DFT results

Formula & Space group & System & Method & Remark & Result \\
\hline
TaRuPd$_2$ & P4/mmm & hafnium incorporated on the tantalum sublattice, on 1 of 8 sublattice sites & WC & doubtful: it includes the strain energy of another functional's geometry & substitution energy E$_{sub}$ -0.9 eV \\
Mn$_6$ZnGeN$_2$ & P4/mmm & - & DFT-PBEsol & - & density of electronic states g(E) within roughly 0.4 eV on either side of the Fermi level 0.783 states/eV per atom; spin polarisation of the electronic states near the Fermi level -14.52 %; highest spin magnetic moment among all atomic sites 1.357 μ_B \\
In$_2$Ga$_2$PAs$_3$ & Pm & tin incorporated on the arsenic sublattice (site 6 of 6), on 1 of 12 sublattice sites & r²SCAN+rVV10 & - & calculated energy gap between occupied and unoccupied states 0.000 eV \\
SrAu2Sn2 & P4/nmm & (100) surface, 4.6 Å film & DFT (r2SCAN) & - & E$_{surf}$ 0.6 J/m2 \\
Ba$_3$CaSe$_4$ & Cmmm & - & DFT (r2SCAN) & - & directional harmonic mean hole mass ⟨1/m$_h$*⟩⁻¹ 0.499 m₀ \\
Ca$_2$Ni$_3$CuSi$_2$(11$\bar{2}$0) surface & P3m1 & film thickness 4.0 Å & DFT (r2SCAN) & - & density of electronic states g(E) within roughly 0.2 eV on either side of the Fermi level 0.663 states/eV per atom \\
RbKAgP & P2$_1$/m & neutral lithium in an interstitial position, periodic cell with 32 atoms & DFT (r2SCAN) & - & maximum host-atom displacement Δr$_{max}$ 0.435 Å \\
TiCr2Mn & F-43m & - & hybrid DFT (HSE06) & - & density of electronic states g(E) within roughly 0.4 eV on either side of the Fermi level 0.627 states/eV per atom \\
Pt$_4$CuGa(100) surface & C2/m & film thickness 11.0 Å & r²SCAN+SOC & - & density of electronic states g(E) within roughly 0.2 eV on either side of the Fermi level 0.664 states/eV per atom \\
BeCd2ZnS4 & R3m & (11-20) surface, 3.8 Å film & PET-OMat-S (machine-learned potential) & - & E$_{surf}$ 0.2 J/m2 \\
cubic F6 K2 Na1 Rh1 (110) & Fm-3m & 8.9 Å film & PET-OMat-S+D3(BJ) (machine-learned potential) & - & E$_{surf}$ 0.6 J/m2 \\
MgScNiCu & F-43m & neutral Mg-on-Cu antisite, 32-atom cell, from the pure elements & hybrid DFT (HSE06) & doubtful: it includes the strain energy of another functional's geometry & formation enthalpy 0.9 eV \\
Sc2Ti2Ni8AlGa3 & Cm & - & DFT (r2SCAN) & - & formation enthalpy -0.6 eV atom⁻¹ \\
TaNbMoCr & F$\bar{4}$3m & silver incorporated on the molybdenum sublattice, on 1 of 8 sublattice sites & DFT-PBEsol & doubtful & substitution energy E$_{sub}$ 1.4 eV \\
TaIr$_4$Al$_5$ & P4/mmm & hafnium incorporated on the tantalum sublattice, on 1 of 4 sublattice sites & optB88-vdW & - & density of electronic states g(E) within roughly 0.4 eV on either side of the Fermi level 0.262 states/eV per atom \\
Pb5S2Se3 & Immm & - & hybrid DFT (HSE06) & - & calculated smallest direct gap 0.801 eV \\
Sc$_6$Zn$_6$SnSi$_2$ & C2/m & - & DFT (r2SCAN) & - & optical reflectance for 589 nm light 49.46 %; RI at 589 nm 3.102; imaginary part of the refractive index at 589 nm 2.780; RI at 193 nm 1.264; imaginary part of the refractive index at 193 nm 2.280 \\
Sc$_4$Ru$_3$Si & P4/mmm & - & SevenNet-l3i5 (machine-learned potential) & - & formation enthalpy -0.6 eV atom⁻¹ \\
Nb$_2$VMo$_5$ & I4/mmm & - & hybrid DFT (HSE06) & - & formation enthalpy -0.1 eV atom⁻¹ \\
YPd2Si & Pnma & (100) surface, 7.3 Å film & DFT-PBEsol & - & E$_{vac}$ − E$_F$ 4.6 eV \\
Sc$_5$Co$_4$Sn(110) surface & P4/mmm & film thickness 8.7 Å & DFT-PBEsol & - & E$_{surf}$ 1.6 J/m2 \\
Ti3Pt2NiGe3 & Imm2 & - & DFT (r2SCAN) & - & lattice constant a 4.124 Å; b-axis length 12.37 Å; unit-cell edge length c 5.874 Å \\
Ni$_3$Sb(100) surface & I4/mmm & film thickness 9.2 Å & EV93 & - & calculated bandgap energy 0.0 eV \\
BiSbSi$_2$O$_7$ & C2 & - & SevenNet-0+D3(BJ) (machine-learned potential) & - & cell volume per atom 14 Å³/atom \\
SrCu$_2$Se$_2$(10$\bar{1}$1) surface & P$\bar{3}$m1 & film thickness 9.5 Å & hybrid DFT (HSE06) & - & conduction band minimum below the vacuum level 2.4 eV \\
Ta$_3$NbO$_{10}$ & Pm & - & MACE-MPA-0 (machine-learned potential) & - & formation enthalpy -2.9 eV atom⁻¹ \\
Sc$_5$Cu$_4$Al & - & thin film exposing the (101) face, approx. thickness: 13 Å, orientation: {510} (parent cubic basis) & DFT-PBEsol & - & lattice constant a 3.221 Å; b-axis length 16.71 Å; average distance from each atom to its closest neighbor 2.709 Å; thickness between the outermost atoms 11.75 Å \\
BaIr2 & P4332 & (001) surface, 5.0 Å film & TASK & - & IP 2.6 eV \\
Cd$_3$Zn$_5$Te$_8$ & Pmm2 & chlorine incorporated on the tellurium sublattice (site 5 of 6), on 1 of 16 sublattice sites & DFT (r2SCAN) & - & lattice constant a 4.442 Å; b-axis length 8.896 Å; unit-cell edge length c 12.53 Å; mean dopant–neighbour distance over the 4 closest atoms 2.725 Å; volume change per atom -0.188 % \\
Cd$_4$Hg$_2$Se$_5$Te & P3m1 & gallium incorporated on the mercury sublattice (site 2 of 2), on 1 of 6 sublattice sites & DFT (LDA) & doubtful & total magnetization of the cell 0.000 μ_B; highest spin magnetic moment among all atomic sites 0.000 μ_B \\
CoPt$_3$ & I4/mmm & - & DFT (r2SCAN) & - & formation enthalpy -0.1 eV atom⁻¹ \\
Co3N & P6322 & H substituting for N, 1 in 6 & DFT-PBEsol & - & density of electronic states g(E) within roughly 0.4 eV on either side of the Fermi level 1.201 states/eV per atom; spin polarisation of the electronic states near the Fermi level -47.64 %; total magnetization of the cell 17.81 μ_B; highest spin magnetic moment among all atomic sites 1.341 μ_B \\